{"compound": "indium gallium oxide (amorphous, 1 In per 2 Ga)", "system": "O atom (neighbours Ga at 1.85 Å (which has 4 O), Ga at 1.97 Å (4 O), Ga at 2.35 Å (5 O), In at 2.42 Å (6 O); 2.65 Å from the defect) at an O vacancy (charge +1; the missing O was bonded to 1 In and 2 Ga; nearest metals Ga at 2.0 Å, In at 2.0 Å, Ga at 2.5 Å, Ga at 3.0 Å and Ga at 3.4 Å)", "method": "LAK on r2SCAN geometries", "remark": "not checked against measurements; a learned potential made the glass; this form is never the stable one in HSE06", "Fermi contact coupling A_iso of ¹⁷O [MHz]": -41.6, "principal ¹⁷O hyperfine coupling constant of smallest magnitude [MHz]": -32.7, "intermediate-magnitude principal component of the oxygen-17 hyperfine interaction [MHz]": -32.8, "¹⁷O hyperfine tensor eigenvalue of greatest magnitude [MHz]": -59.1}